First-principles data

Ta4Nb4Mo in I4/mmm by r2SCAN+SOC => density of states within about 0.2 eV of the Fermi energy 1.191 states/eV per atom
Ti2Al5 in C2/m, (100) surface, 11.3 Å film by r²SCAN => density of states within about 0.2 eV of the Fermi energy 0.666 states/eV per atom
HfGe2 in Cmcm by HLE17 => density of states within about 0.2 eV of the Fermi energy 0.277 states/eV per atom
Al4RhIr3 in I4/mmm, No. 139, (100) face, t_film = 8.4 Å by r²SCAN => density of states within about 0.2 eV of the Fermi energy 0.397 states/eV per atom
PdY2Ge in P21/m, No. 11, (001) face, t_film = 14.5 Å by GGA-PBEsol => density of states within about 0.2 eV of the Fermi energy 0.446 states/eV per atom
Zn3PtSc3Si2 in P-62m, No. 189 by GAM => density of states within about 0.2 eV of the Fermi energy 0.389 states/eV per atom
Pt6Rh2Ru in C2/m, No. 12, (010) face, t_film = 5.8 Å by HSE => density of states within about 0.2 eV of the Fermi energy 1.066 states/eV per atom
Ga2NbTa2 in P4/mbm, No. 127, (100) face, t_film = 6.8 Å by GGA-PBEsol => density of states within about 0.2 eV of the Fermi energy 0.828 states/eV per atom
Fe2Pd6Ag in C2/m, (100) surface, 8.1 Å film by GGA-PBEsol => density of states within about 0.2 eV of the Fermi energy 0.732 states/eV per atom, spin polarisation in the vicinity of the Fermi level -40.20 %, largest local magnetic moment (spin contribution) 3.212 Bohr magnetons
Mg2Ge in P-62m, (10-10) surface, 12.3 Å film by GGA-PBEsol => density of states within about 0.2 eV of the Fermi energy 0.278 states/eV per atom
Zr6SnBi2 in P-62m, (10-10) surface, 13.3 Å film by HSE => density of states within about 0.2 eV of the Fermi energy 0.642 states/eV per atom
Cu4Ag5 in P-3m1, No. 164 by r²SCAN => density of states within about 0.2 eV of the Fermi energy 0.267 states/eV per atom
Ir7Rh3 in C2/m by OFR2 => density of states within about 0.2 eV of the Fermi energy 1.033 states/eV per atom
CoIrLaO6 in P312, No. 149, (11-20) face, t_film = 7.6 Å by r²SCAN (remark: doubtful: the run may have ended in a false, metastable or unconverged electronic or spin state) => density of states within about 0.2 eV of the Fermi energy 0.244 states/eV per atom, spin polarisation in the vicinity of the Fermi level -90.33 %, largest local magnetic moment (spin contribution) 1.964 Bohr magnetons
Mo3WNbTa in P21/m, No. 11, (100) face, t_film = 13.5 Å by r2SCAN+SOC (remark: doubtful) => density of states within about 0.2 eV of the Fermi energy 0.609 states/eV per atom
Ni2Pt2W in C2/m, No. 12, (001) face, t_film = 8.6 Å by GGA-PBEsol => density of states within about 0.2 eV of the Fermi energy 1.154 states/eV per atom
TaGe2 in P6222 by vdW-DF3-opt1 => density of states within about 0.2 eV of the Fermi energy 0.362 states/eV per atom
Al4NiPtRu2 in R-3m, No. 166, (11-20) face, t_film = 4.2 Å by r²SCAN => density of states within about 0.2 eV of the Fermi energy 0.649 states/eV per atom
TiAgZnIn in P4mm by HSEsol => density of states within about 0.2 eV of the Fermi energy 0.407 states/eV per atom, ⟨vF⟩ 5.106 10⁵ m/s
Sr2Pd2Ag in P4/mbm, (100) surface, 11.1 Å film by DFT-LDA => density of states within about 0.2 eV of the Fermi energy 0.389 states/eV per atom
Co4Rh2Ir in C2/m, No. 12 by HSE12s => density of states within about 0.2 eV of the Fermi energy 0.358 states/eV per atom, spin polarisation in the vicinity of the Fermi level -35.24 %, largest local magnetic moment (spin contribution) 2.499 Bohr magnetons
VW, (001) film, about 9 Å thick ({110} on the underlying cubic axes) by r²SCAN => density of states within about 0.2 eV of the Fermi energy 0.838 states/eV per atom
YGeS in P4/nmm, (101) surface, 10.3 Å film by DFT-LDA (remark: doubtful) => density of states within about 0.2 eV of the Fermi energy 0.215 states/eV per atom
Pt2Rh5 in I4/mmm, No. 139 by r²SCAN => density of states within about 0.2 eV of the Fermi energy 1.413 states/eV per atom
IrUSi3 in I4mm, No. 107, (100) face, t_film = 8.2 Å by PBEsol+D3(BJ) => density of states within about 0.2 eV of the Fermi energy 1.502 states/eV per atom, spin polarisation in the vicinity of the Fermi level 75.49 %, largest local magnetic moment (spin contribution) 2.060 Bohr magnetons
Hf2Ni2Ga in P4/mbm, (100) surface, 10.3 Å film by HSE => density of states within about 0.2 eV of the Fermi energy 0.615 states/eV per atom
Cu3Si in P63/mmc, No. 194 by DFT-LDA => density of states within about 0.2 eV of the Fermi energy 0.265 states/eV per atom
ScIBr in P21/m, No. 11, 2D sheet, layer number N = 1 by r²SCAN (remark: doubtful: the cells may differ in a second way, such as a distortion that only some of them made, so their differences needn't come from the stated change) => density of states within about 0.2 eV of the Fermi energy 0.751 states/eV per atom
LaBa3O4 in I4/mmm, No. 139, (100) face, t_film = 13.4 Å by HSE => density of states within about 0.2 eV of the Fermi energy 0.271 states/eV per atom
Cu3AsSe4 in Pmn21, No. 31, (010) face, t_film = 13.4 Å by r²SCAN => density of states within about 0.2 eV of the Fermi energy 0.487 states/eV per atom
Mg6Si2N in Fm-3m, No. 225 by r2SCAN+rVV10 => density of states within about 0.2 eV of the Fermi energy 0.403 states/eV per atom
GaCu2Ni3 in Cmmm, No. 65 by DFT-LDA => density of states within about 0.2 eV of the Fermi energy 0.568 states/eV per atom